DFT results

α-cristobalite SiO2(101) with 4.9 single silanols per nm², band of the antisymmetric Mo-Cl stretch of Cl bonded to Mo (the lower in wavenumber of 2 such; one mode per cell) at the reacting site before the step O-MoCl4* + AlEt3 → O-MoEtCl3* + AlEt2Cl (earlier: MoCl5 binds at O-H and loses Cl as HCl), 1.6 nm² cell by DFT (PBEsol) -> avg. bond length (stretching bonds) 2.277 Å